Calculated properties

the RPA on the bulk modulus (on r²SCAN's orbitals) gives TaMoN [P4/nmm, #129] a bulk modulus in the random-phase approximation of 337 GPa.
the RPA on the bulk modulus (on r²SCAN's orbitals) predicts that TiSnO$_{4}$ [P$\bar{4}$2$_{1}$m, #113] has a bulk modulus in the random-phase approximation of 217 GPa.
the RPA on the bulk modulus (on r²SCAN's orbitals) gives Sc$_{6}$Au$_{5}$Cd [Cmmm, #65] a bulk modulus in the random-phase approximation of 111.9 GPa.
the RPA on the bulk modulus (on r²SCAN's orbitals) gives Ga$_{2}$Se$_{2}$S [Imm2, #44] a bulk modulus in the random-phase approximation of 38 GPa.